Simulation summary

monoclinic hafnium dioxide, S–N complex (SO–NO) / hybrid DFT (HSE06) (remark: a level of N_O–S_O may be missing) / metastable double donor level (+1/+2) above E_v 1.68 eV / metastable double donor level (+1/+2) below E_c 4.01 eV / metastable donor level (0/+1) above E_v 3.74 eV / metastable donor level (0/+1) below E_c 1.95 eV / metastable acceptor level (−1/0) above E_v 2.09 eV / metastable acceptor level (−1/0) below E_c 3.60 eV
alpha-gallium(III) nitride, F–F complex (FN–FN) / hybrid DFT (HSE06) / metastable donor level (0/+1) above E_v 2.35 eV / metastable donor level (0/+1) below E_c 0.85 eV
InGaZnO4 in P2/m, N on O's site next to a vacancy of Zn, an ordered alloy / hybrid DFT (HSE06) (remark: the host may rearrange around N_O–v_Zn(0); N_O–v_Zn can rearrange into a lower defect) / metastable acceptor level (−1/0) above E_v 2.96 eV / metastable acceptor level (−1/0) below E_c 0.02 eV
cubic yttrium(III) oxide in Ia-3, Si–Si complex (SiY–SiY) / hybrid DFT (HSE06) (remark: the host may rearrange around Si_Y–Si_Y(-2)) / metastable double acceptor level (−2/−1) above E_v 4.62 eV / metastable double acceptor level (−2/−1) below E_c 1.04 eV
zirconium orthosilicate in I41/amd, vacancy–vacancy complex (VO–VO) / DFT (r2SCAN) / metastable transition level (+3/+4) above E_v 3.22 eV / metastable triple donor level (+2/+3) above E_v 1.78 eV / metastable double donor level (+1/+2) above E_v 2.41 eV / metastable acceptor level (−1/0) above E_v 5.04 eV / metastable double acceptor level (−2/−1) above E_v 4.95 eV
wurtzite aluminium nitride in P63mc, Li–Ca complex (LiAl–CaAl) / PBE0 / metastable acceptor level (−1/0) above E_v 2.06 eV / metastable double acceptor level (−2/−1) above E_v 2.01 eV
monoclinic zirconium oxide in P21/c, Ta–Ga complex (TaZr–GaZr) / DFT (r2SCAN) (remark: some electrons of Ga_Zr–Ta_Zr(-3) may be the host's own) / metastable triple acceptor level (−3/−2) above E_v 4.58 eV
beta-Si3N4 in P63/m, C on Si's site next to C on Si's site / hybrid DFT (HSE06) / metastable acceptor level (−1/0) above E_v 3.33 eV / metastable acceptor level (−1/0) below E_c 2.44 eV / metastable double acceptor level (−2/−1) above E_v 3.06 eV / metastable double acceptor level (−2/−1) below E_c 2.71 eV / metastable triple acceptor level (−3/−2) above E_v 5.40 eV / metastable triple acceptor level (−3/−2) below E_c 0.38 eV
monoclinic gallia, N–In complex (NO–InGa) / hybrid DFT (HSE06) / metastable triple donor level (+2/+3) above E_v 0.64 eV / metastable triple donor level (+2/+3) below E_c 3.55 eV / metastable double donor level (+1/+2) above E_v 0.35 eV / metastable double donor level (+1/+2) below E_c 3.83 eV
hexagonal La2O3 in P-3m1, C on La's site / hybrid DFT (HSE06) (remark: C_La can rearrange into a lower defect) / metastable donor level (0/+1) above E_v 4.75 eV / metastable donor level (0/+1) below E_c 0.55 eV / metastable acceptor level (−1/0) above E_v 3.34 eV / metastable acceptor level (−1/0) below E_c 1.96 eV / metastable double acceptor level (−2/−1) above E_v 4.45 eV / metastable double acceptor level (−2/−1) below E_c 0.86 eV
quartz-type germanium oxide, H interstitial (H_i) / hybrid DFT (HSE06) (remark: the host may rearrange around H_i(-1)) / metastable acceptor level (−1/0) above E_v 4.42 eV / metastable acceptor level (−1/0) below E_c 1.04 eV
zincblende aluminium arsenide, vacancy–Be complex (VAl–BeAl) / hybrid DFT (HSE06) (remark: the host may rearrange around Be_Al–v_Al(0); Be_Al–v_Al can rearrange into a lower defect) / metastable acceptor level (−1/0) above E_v 1.10 eV / metastable acceptor level (−1/0) below E_c 0.99 eV
low quartz (silicon dioxide), Zr–Mg complex (ZrSi–MgSi) / hybrid DFT (HSE06) (remark: Mg_Si–Zr_Si(0) has rearranged away from the named sites; the host may rearrange around Mg_Si–Zr_Si(0)) / metastable acceptor level (−1/0) above E_v 3.75 eV / metastable acceptor level (−1/0) below E_c 4.03 eV
zincblende cadmium(II) telluride in F-43m, Te vacancy (VTe) / hybrid DFT (HSE06) / metastable donor level (0/+1) above E_v 0.62 eV / metastable donor level (0/+1) below E_c 0.89 eV
ZB indium(III) phosphide, vacancy–S complex (VP–SP) / hybrid DFT (HSE06) / metastable double donor level (+1/+2) above E_v 0.99 eV / metastable double donor level (+1/+2) below E_c 0.36 eV
α-aluminium oxide in R-3c, vacancy–vacancy complex (VO–VO) / hybrid DFT (HSE06) (remark: v_O–v_O(-4) may not be converged; the host may rearrange around v_O–v_O(-4)) / metastable transition level (−4/−3) above E_v 8.04 eV / metastable transition level (−4/−3) below E_c 0.06 eV